First-principles data

formula, symmetry, case, method, remark, formation energy [eV]
Ti5P3, P6_3/mcm, "neutral vacant Ti site (8-fold site), 32-atom cell, P-rich", PET-OMAD-S (machine-learned potential), -, -0.24
Ru4TaTi3, P4/mmm, "neutral vacant Ta site, 32-atom cell, from the pure elements", DFT-r2SCAN, -, 1.99
Al5PtCo4, P4/mmm, "neutral vacant Co site (site 2 of 2), 40-atom cell, from the pure elements", DFT-PBEsol, -, 1.40
Ca2PtZn3Ga4, P-4m2, "neutral Ga-on-Ca antisite, 30-atom cell, from the pure elements", r2SCAN+SOC, doubtful: it includes the strain energy of another functional's geometry, 2.78
Cu2GdO4, I4_1/a, "neutral H at an interstitial site, 28-atom cell, from the pure elements", PET-OMat-S (machine-learned potential), -, -0.04
Tl2ThF6, P-62m, "neutral vacant Tl site, 27-atom cell, from the pure elements", DFT-HSE06, doubtful: it includes the strain energy of another functional's geometry, 3.60
Cu5Pd3, Cmmm, "neutral vacant Cu site (site 2 of 3), 32-atom cell, Cu-rich", MACE-MPA-0 (machine-learned potential), -, 1.22
Sn4Cu2ZrHf, P4mm, "neutral vacant Zr site, 32-atom cell, from the pure elements", DFT-HSE06, doubtful: it includes the strain energy of another functional's geometry, 2.78
GaIn7Se6S2, P3m1, "neutral antisite Ga on the In sublattice (site 7 of 7), 48-atom cell, from the pure elements", r2SCAN+D4, -, 0.02
AlInAg6, R-3, "neutral vacant In site, 32-atom cell, from the pure elements", DFT-HSE06, doubtful: it includes the strain energy of another functional's geometry, 1.26
SnPb5Se3Te3, Cm, "neutral vacant Se site (site 1 of 3), 36-atom cell, from the pure elements", DFT-PBEsol, -, 2.31
Li2BF5, I41/amd, "neutral B vacancy, 32-atom cell, from the pure elements", DFT-PBEsol, "doubtful: the cell, or its vacuum, may be too small for this result", 13.64